formula	system	functional	remark	result
an isolated pair of neutral Ca and La atoms	lowest electronic state found, head-on collision, by centre-of-mass energy	scalar-relativistic LDA	not checked against measurements	r_min at 1 eV 2.151 angstrom; r_min at 3 eV 1.988 angstrom; r_min at 10 eV 1.730 angstrom; r_min at 30 eV 1.451 angstrom; r_min at 100 eV 1.133 angstrom; r_min at 300 eV 0.861 angstrom
Si–Pd pair (neutral atoms, isolated)	collision: head-on, energy: CM frame, electronic state: lowest found	scalar-relativistic MP2	not checked against measurements; less sure, as one determinant describes the pair poorly	r_min at 300 eV 0.771 angstrom
Li–Sb pair (neutral atoms, isolated)	collision: head-on, energy: CM frame, electronic state: lowest found	scalar-relativistic LDA	not checked against measurements	r_min at 1 eV 1.773 angstrom; r_min at 3 eV 1.616 angstrom; r_min at 10 eV 1.302 angstrom; r_min at 30 eV 1.023 angstrom; r_min at 100 eV 0.756 angstrom; r_min at 300 eV 0.532 angstrom
an isolated pair of neutral Sc and Lu atoms	lowest electronic state found, head-on collision, by centre-of-mass energy	scalar-relativistic Hartree-Fock	not checked against measurements	r_min at 1000 eV 0.607 angstrom; r_min at 3000 eV 0.4342 angstrom
Ca–Au pair (neutral atoms, isolated)	collision: head-on, energy: CM frame, electronic state: lowest found	scalar-relativistic r2SCAN	not checked against measurements	r_min at 1000 eV 0.633 angstrom; r_min at 3000 eV 0.4472 angstrom
F–La pair (neutral atoms, isolated)	collision: head-on, energy: CM frame, electronic state: lowest found	scalar-relativistic LDA	not checked against measurements; the basis may hold a barely bound electron too tightly	r_min at 3000 eV 0.3262 angstrom
an isolated pair of neutral Si and Ca atoms	lowest electronic state found, head-on collision, by centre-of-mass energy	scalar-relativistic LDA	not checked against measurements	r_min at 1000 eV 0.4315 angstrom; r_min at 3000 eV 0.2725 angstrom
Mn–Sn pair (neutral atoms, isolated)	collision: head-on, energy: CM frame, electronic state: lowest found	scalar-relativistic ωB97M-V	not checked against measurements	r_min at 1000 eV 0.612 angstrom; r_min at 3000 eV 0.4349 angstrom
Se–Sr pair (neutral atoms, isolated)	collision: head-on, energy: CM frame, electronic state: lowest found	scalar-relativistic Hartree-Fock	not checked against measurements	r_min at 1 eV 2.132 angstrom; r_min at 3 eV 2.010 angstrom; r_min at 10 eV 1.773 angstrom; r_min at 30 eV 1.472 angstrom; r_min at 100 eV 1.144 angstrom; r_min at 300 eV 0.864 angstrom
Ca–Xe pair (neutral atoms, isolated)	collision: head-on, energy: CM frame, electronic state: lowest found	scalar-relativistic MP2	not checked against measurements	r_min at 1 eV 2.719 angstrom; r_min at 3 eV 2.321 angstrom; r_min at 10 eV 1.924 angstrom; r_min at 30 eV 1.570 angstrom; r_min at 100 eV 1.193 angstrom; r_min at 300 eV 0.883 angstrom
Ni–Au pair (neutral atoms, isolated)	collision: head-on, energy: CM frame, electronic state: lowest found	scalar-relativistic r2SCAN	not checked against measurements	r_min at 1 eV 1.813 angstrom; r_min at 3 eV 1.730 angstrom; r_min at 10 eV 1.569 angstrom; r_min at 30 eV 1.362 angstrom; r_min at 100 eV 1.107 angstrom; r_min at 300 eV 0.877 angstrom
an isolated pair of neutral N and Al atoms	lowest electronic state found, head-on collision, by centre-of-mass energy	scalar-relativistic r2SCAN	not checked against measurements	r_min at 1 eV 1.347 angstrom; r_min at 3 eV 1.279 angstrom; r_min at 10 eV 1.142 angstrom; r_min at 30 eV 0.947 angstrom; r_min at 100 eV 0.675 angstrom; r_min at 300 eV 0.4726 angstrom
C–Zn pair (neutral atoms, isolated)	collision: head-on, energy: CM frame, electronic state: lowest found	scalar-relativistic LDA	not checked against measurements	r_min at 1000 eV 0.3526 angstrom; r_min at 3000 eV 0.2169 angstrom
Co–W pair (neutral atoms, isolated)	collision: head-on, energy: CM frame, electronic state: lowest found	scalar-relativistic MP2	not checked against measurements; lacks spin-orbit coupling, which matters here; far from CCSD(T), as second order isn't enough	r_min at 1 eV 1.522 angstrom; r_min at 3 eV 1.481 angstrom; r_min at 10 eV 1.379 angstrom; r_min at 30 eV 1.239 angstrom
Sr–Hg pair (neutral atoms, isolated)	collision: head-on, energy: CM frame, electronic state: lowest found	scalar-relativistic PBE0	not checked against measurements	r_min at 1 eV 2.662 angstrom; r_min at 3 eV 2.307 angstrom; r_min at 10 eV 1.888 angstrom; r_min at 30 eV 1.549 angstrom; r_min at 100 eV 1.228 angstrom; r_min at 300 eV 0.972 angstrom
N–Au pair (neutral atoms, isolated)	collision: head-on, energy: CM frame, electronic state: lowest found	scalar-relativistic PBE0	not checked against measurements	r_min at 1000 eV 0.4749 angstrom; r_min at 3000 eV 0.3186 angstrom